amorphous InGaZnO4 (cooled at 3 K/ps), In atom (bonded to 5 O; to 6 O without the defect; 2.27 Å from the defect) at an O vacancy (charge +2; the missing O was bonded to 3 In; nearest metals In at 2.3 Å, In at 2.6 Å, In at 2.7 Å, Ga at 2.8 Å and Ga at 3.1 Å)
functional: HSE06 on r²SCAN geometries
remark: such values missed their lab check, which had only other elements; a learned potential made the glass; the sign means little, as η is near 1
¹¹⁵In NMR quadrupolar coupling parameter C_Q: -243 MHz

gaseous BF2(NH3), name: amminedifluoroboron
functional: r²SCAN-D4//ωB97X-D3(BJ)
remark: not checked against measurements
VIE: 7.19 eV
adiabatic electron affinity (anion is a weakly bound complex of fragments): 0.36 eV
anion VDE (anion is a weakly bound complex of fragments): 1.63 eV

MoCl5···HCOOH precursor complex on the gas-phase protolysis pathway to Mo(HCOO)Cl4 + HCl, S = 1/2
functional: ωB97X-D3(BJ)
Mo–Cl separation for the bond that undergoes scission in the reaction: 2.40 angstrom
Mo-Cl MBO (bond broken on reaction): 0.87
H–O separation for the bond that undergoes scission in the reaction: 1.00 angstrom
H-O MBO (bond broken on reaction): 0.85
d(Mo–O) for the bond formed by the reaction: 2.24 angstrom
Mayer bond order (MBO) of the Mo–O bond created during the reaction: 0.31

α-Al2O3 [R-3c], interstitial N, charge -3, no free-carrier scattering, 1e20 defects/cm³, averaged over directions
functional: r²SCAN + T-matrix and Boltzmann transport
remark: this method missed its lab check on dopants that give free carriers; the defect's scattering is probably a little low
lattice thermal conductivity reduction at room temperature: 28 %
additional thermal resistivity at room temperature: 10 m K/kW

Be-doped rock-salt MgO (5 Be replacing Mg in 16 formula units), most stable of the configurations tested, unstressed, P1 space group
functional: GGA-PBEsol
remark: not checked against measurements; the rock-salt cell is probably only metastable
lowest optical phonon frequency at q = 0 (32-atom cell, no non-analytic correction): 155 1/cm
frequency of the hardest optical Γ mode in the 32-atom cell with no LO-TO correction: 979 1/cm

m-ZrO2 (space group P21/c) with substitutional Ga at 6.25% and Sc at 6.25% of cation sites plus charge-compensating vacancies at 3.12% of O sites, zero stress, one Zr28Ga2Sc2O62 special quasirandom structure (SQS)
functional: r²SCAN+rVV10
remark: not checked against measurements
bulk modulus (Voigt–Reuss–Hill average): 175 GPa
shear modulus G (VRH): 85 GPa

TeZn, W substituting for Zn (WZn), each chemical potential set to the energy per atom of the pure element
functional: rev-vdW-DF2 with HSE06 band edges
remark: not checked against measurements
midgap formation energy: 4.75 eV
most stable charge state with the Fermi level at midgap: 0.00 e

Si dangling bond (back-bonded to two Ge and one O) near the HfO2/SiO2/Si0.75Ge0.25(001) interface with Si0.75Ge0.25 strained to Si, 0.4 Å into the Si0.75Ge0.25 from interface 4, the lower (001) face of Si0.75Ge0.25 against SiO2, total charge 0, reaction: Si• + NH3 → Si-NH2 + H
functional: HISS
remark: one path at one site in one model; the bonds that change differ from those named; the end was held apart, and is no minimum; the released atom ends up bonded, not free; not checked against measurements
energy of the final state with respect to the neutral dangling bond plus free NH3: 0.26 eV

a free-standing (100) film of 6 cation layers cut from monoclinic (P21/c) Hf0.5Zr0.5O2, Hf and Zr in alternate planes, with 1 × (O replaced by 2 F) on each face per 27 Å² cell
functional: r²SCAN+rVV10
remark: not checked against measurements
surface energy per unit area (mean of both faces, relative to the crystal and free HF and H2O at 0 K): 0.6 J/m²
excess energy over the bulk monoclinic (P21/c) polymorph and free HF and H2O molecules at 0 K: 160.6 meV per cation
ΔE_rxn per O exchanged for 2 F (clean-slab reference, HF consumed, H2O formed, negative if favored): -2.572 eV
unsigned vacuum potential jump ΔV_vac between opposite faces: 0.11 eV
change in ionization potential relative to the bare film (from the bulk VBM, averaged over both surfaces): 1.21 eV

cubic AlRu [Pm-3m, #221], free-standing (111) slab, 1.12 nm thick,, 13-atomic-layer slab, Al termination on both surfaces, ordered H overlayer adsorbed on the upper one at a coverage of 6.5 atoms/nm², 300 K, current ∥ [10-1]
functional: PBEsol on rescaled r²SCAN geometries
remark: not checked against measurements
ballistic Landauer conductance per width: 11.1 G₀/nm
area-normalized ballistic conductance: 0.773 ×10¹⁵ S/m²
conductance per unit cross section relative to bulk in the ballistic limit: 0.564
σ/σ_bulk (same constant τ): 0.313
fraction of the adsorbate-free film's ballistic conductance along the same lattice direction: 1.03

cubic AlLa3 [Pm-3m, #221], r2SCAN-relaxed structure
functional: r²SCAN
remark: the lattice has imaginary phonons at 295 K in one or more functionals
product of bulk resistivity and electron mean free path, ρ₀λ, for constant mean free path: 11.5 ×10⁻¹⁶ Ω m²

α-cristobalite SiO2(101) with 4.9 Si-CH3 per nm², surface O atom (bonded to 2 Si; 2.4 Å below the surface's top heavy atom; one of 8 alike)
functional: HSE06 ΔSCF on r²SCAN+rVV10 geometries
remark: its lab check passed, but had no case like this
O 1s photoelectron peak position on a vacuum-referenced binding-energy scale calibrated with one experimental line: 536.85 eV
O 1s binding energy shift relative to the substrate peak: 0.10 eV

single H trapped at an O vacancy in amorphous Ga–Zn–O with an Ga:Zn cation ratio of 1:1, mean over 4 sites with 1×Ga + 3×Zn around each
functional: HSE
remark: a learned potential made the glass; not checked against measurements; leaves out levels buried in the valence band; some of its traps are shallow in r2SCAN, and may ionise in a larger cell
occupied Kohn-Sham defect level with respect to the conduction band edge, charge -1: -1.41 eV

SiC* on Ir(111)
functional: optB88-vdW//rev-vdW-DF2
remark: the same calculation in rev-vdW-DF2 missed its lab check
formation energy w.r.t. CH4(g) + SiH4(g) + H2(g): 0.54 eV

Cl_O defect in a-In-Ga-O (In/Ga = 1/2), O site with d(O–Ga) = 1.82 Å and d(O–In) = 2.10, 2.21 Å in the defect-free cell
functional: HISS
remark: a learned potential made the glass; not checked against measurements; one site in one model; includes a lasting rearrangement of the glass
trap depth E_c − E_t (1+/1-): -0.29 eV

bare monoclinic HfO2(-111), one impact of a neutral 50 eV Ar atom, incident along the normal, aimed at a point 0.1 Å from the middle of the widest gap between the top atoms, on a line that passes 0.30 Å from O 2.0 Å below the top and 1.78 Å from Hf 1.5 Å below the top, slab at 0 K, depths below the host's highest atom, negative above it
functional: r²SCAN molecular dynamics
remark: one trajectory, not a mean
net potential-energy increase ΔE_p after 24.8 fs: 22.00 eV
net potential-energy increase ΔE_p after 29.8 fs: 31.47 eV
net potential-energy increase ΔE_p after 72.3 fs: 26.16 eV
net potential-energy increase ΔE_p after 146.2 fs: 30.37 eV
net potential-energy increase ΔE_p after 188.6 fs: 26.63 eV
net potential-energy increase ΔE_p after 272.8 fs: 24.15 eV

amorphous In-Ga-Zn oxide (In:Ga:Zn = 2:1:1), O atom (bonded to 2 Ga and 1 Zn; 3.62 Å from the defect) at interstitial H (charge +1; as a hydroxyl; nearest metals Zn at 2.4 Å, Ga at 2.5 Å, In at 2.7 Å, Zn at 2.8 Å and Ga at 3.1 Å)
functional: r²SCAN
remark: such values missed their lab check; a learned potential made the glass
¹⁷O quadrupolar coupling constant C_Q: 4.72 MHz
electric-field-gradient (EFG) asymmetry η: 0.53

ion-pair process e⁻ + MoBr2(CO)3 → [MoBr2(CO)2]⁻ + [CO]⁺ + e⁻ (gas phase)
functional: ωB97M-V//ωB97X-D3(BJ)
remark: not checked against measurements; a ground state's spin is unsure
thermodynamic threshold (T = 0 K): 12.18 eV

CH3CHCHCH2 adsorbed on Mo(110)
functional: rev-vdW-DF2
remark: this method missed its lab check
energy of formation from CH4(g) and H2(g): 1.69 eV

gas-phase oxidative addition MoCp2 + H2O → MoHCp2(OH)
functional: r²SCAN-D4//ωB97X-D3(BJ)
remark: the same calculation in ωB97M-V missed its lab check on transition metals' reaction enthalpies
enthalpy change of the reaction at 298 K: -93.9 kJ/mol

OH adsorbed on Al/Ir-terminated IrAl(110)
functional: rev-vdW-DF2
net charge of the adsorbed species by Bader analysis: -0.81 e
adsorption-induced work function change at a coverage of one adsorbate per 1.02 nm²: -0.51 eV
highest adsorbate normal-mode frequency (harmonic approximation): 3591 1/cm

O-vacancy complex with 2 N in place of 2 neighboring O, near the interface between amorphous Al2O3 and the amorphous In3GaZn2O8 beneath it, 0.4 Å into the a-In3GaZn2O8 from interface 1
functional: HSE
remark: one site in one model; this method missed its lab check
isotropic part of the 14N hyperfine tensor at the atom with the largest spin, charge state +4: 25.3 MHz

ion-pair process e⁻ + GaH(PH3) → [GaH]⁻ + [PH3]⁺ + e⁻ (gas phase)
functional: CCSD(T)//ωB97X-D3(BJ)
remark: not checked against measurements
thermodynamic threshold (T = 0 K): 9.88 eV

CH4 on the mixed aluminum/nickel-terminated NiAl (110) surface
functional: detailed balance with unit sticking on optB88-vdW//rev-vdW-DF2
remark: the same calculation in rev-vdW-DF2 missed its lab check on binding energies
log10 k_des (s⁻¹) at 200 °C: 11.3
log10 k_des (s⁻¹) at 300 °C: 11.4
log10 k_des (s⁻¹) at 400 °C: 11.4

Co(0001), with a full layer of H in fcc hollows versus amorphous SiO2 with 4.1 OH per nm², initial uptake of HfCl4 after the inhibitor (dimethylamino)trimethylsilane (100 Pa; a full layer wherever it stays), precursor at 10 Pa
functional: transition-state theory on r²SCAN+rVV10 (no better than guessing on published processes)
remark: this method missed its lab check on sticking probabilities; first steps on ideal surfaces, not a film's selectivity; one patch of a glass that a learned potential made; the limits are for a further step that takes 1 s or no time; the slab has a lower form; this approach missed its lab check on selectivity; uptake on H-covered Co may be too high; uptake on SiO2 may be too high
lower limit of log10 of the uptake rate on H-covered Co over that on SiO2 (150 °C): -5.6
lower limit of log10 of the uptake rate on H-covered Co over that on SiO2 (250 °C): -6.8
upper limit of log10 of the uptake rate on H-covered Co over that on SiO2 (150 °C): 5.5
upper limit of log10 of the uptake rate on H-covered Co over that on SiO2 (250 °C): 4.5

rutile O2Ti [P42/mnm, #136], H in an interstitial position complexed with H in an interstitial position (H_i–H_i), charge 0, spin 1, about C1 symmetry, nucleus: O with 3 Ti at 1.88 to 2.03 Å, 2.03 Å from the atom with the most spin
functional: DD-PBE0 on HSE06 geometries
remark: the sign means little, as η is near 1
oxygen-17 quadrupole coupling constant (QCC): 1.13 MHz

CH3C(O)OOH + GeH(GeH3)2(SiH3) reaction yielding CH3COOH + GeH(GeH3)2(OSiH3) in water, 1 mol dm⁻³ in pure water, undissociated forms, no explicit solvent
functional: PBE0-D3(BJ)/SMD//B3LYP-D4
remark: checked against only a few measurements
Δ_rG(25 °C): -394.4 kJ/mol

aqueous [VO(H2O)5]²⁺, octahedral, doublet
functional: B3LYP-D4/C-PCM with no outer waters
harmonic wavenumber of the highest-frequency mode: 3833 1/cm

cubic Rh [Fm-3m, #225], kink on the close-packed B-type step (triangular microfacet) on the (111) surface, non-reconstructed (13 15 7) vicinal model, 9.3 Å between kinks, 7.7 Å terraces, Rh site with CN = 10 for r_cut = 3.20 Å
functional: GGA-PBEsol
z − z_bulk (z along the outward normal of the vicinal surface): 0.02 angstrom
average bond length change relative to bulk: -0.1 %
ε_d − E_F (occupied states only): -2.73 eV

gas-phase ion-pair formation e⁻ + AlMe(iPr) → AlMe⁺ + iPr⁻ + e⁻
functional: r²SCAN-D4//ωB97X-D3(BJ)
remark: not checked against measurements
thermodynamic threshold (T = 0 K): 9.47 eV

gaseous Si(OMe)3(StBu)⁺, doublet, cation of: (tert-butanethiolato)trimethoxysilane
functional: ωB97X-D3(BJ)
energy of zero-point vibrations: 6.923 eV

K + Tc system (two neutral atoms in free space), μ < 0 if Tc is δ−, lowest-energy electronic solution found
functional: scalar-relativistic r²SCAN
dipole moment function μ(R) at R = 0.25 Å: 1.13 D
dipole moment function μ(R) at R = 0.3 Å: 0.18 D
dipole moment function μ(R) at R = 0.35 Å: -2.31 D
dipole moment function μ(R) at R = 0.4 Å: -1.91 D
dipole moment function μ(R) at R = 0.45 Å: 0.95 D
dipole moment function μ(R) at R = 0.5 Å: 1.15 D